Computed values

Formula	Method	Remark	Result
a-Ge0.07Se0.93	r²SCAN with HSE06's shift	a learned potential made the glass; this method failed a lab check: Tauc gap, between like materials	calculated Tauc gap 1.63 eV
amorphous Ta71Ti17Ge12 oxide	r²SCAN with HSE06's shift	a learned potential made the glass	calculated Tauc gap 4.50 eV; index of refraction at 633 nm 2.074
amorphous Zr59Y31Ta10 oxide	r²SCAN with HSE06's shift	a learned potential made the glass	calculated Tauc gap 5.03 eV; index of refraction at 633 nm 2.131
a-Al0.8Y0.2O1.5	r²SCAN with HSE06's shift	a learned potential made the glass	calculated Tauc gap 5.67 eV; index of refraction at 633 nm 1.730